* Zn5STe4 [No. 160]: PET-MAD-S 1.6 (machine-learned potential) shear modulus (Hill average) 25.68 GPa, Young's modulus (Hill average) 65.90 GPa, elastic constant C11 88.48 GPa, elastic constant C12 32.80 GPa, elastic constant C13 28.49 GPa, elastic constant C33 99.43 GPa
* InGa5As6 [No. 156]: MACE-MPA-0+D3(BJ) (machine-learned potential) formation energy -0.28 eV/atom
* tetragonal LaVO4 [I41/amd], at 1.5 GPa: HSE computed smallest direct gap 4.691 eV
* K2Ag4BiAs [No. 25]: HSE computed band gap 0.00 eV
* TiRuRhMg [No. 216], keeping the TiRuRhIn lattice: GGA-PBEsol phonon-limited resistivity at 300 K 14.3 μΩ cm
* InAl3P2Sb2 [No. 8], (001) plane strained biaxially by +2%: HSE lowest optical phonon at the zone centre (negative if imaginary) 59.56 cm⁻¹
* Cd4ZnSTe4 [R3m], -1.5% biaxial strain in the (11-20) plane, other dimensions held: SCAN+rVV10 computed band gap 0.60 eV
* Ba2N2H [No. 15]: HSE volume 20.8 Å³/atom
* La2InSn3Al4 [Amm2]: MACE-MPA-0 (machine-learned potential) formation energy -0.22 eV/atom
* cuprite Cu2O, +2.25% uniaxial strain parallel to [111]: PET-OMAD-S (machine-learned potential) energy relative to the unstrained cell -0.539 meV/atom, uniaxial stress, positive in tension -0.205 GPa
* Ti2ZrZn [P4mm]: r²SCAN density 5.859 g/cm³, mean distance to the nearest neighbour 2.815 Å, lattice constant a 3.043 Å, lattice constant c 7.724 Å, mean distance from the Ti site to its first shell of neighbours 2.958 Å
* W3SiGe5 [C2], +5.4% shear strain between [001] and [010]: GGA-PBEsol lowest optical phonon at the zone centre (negative if imaginary) 109.4 cm⁻¹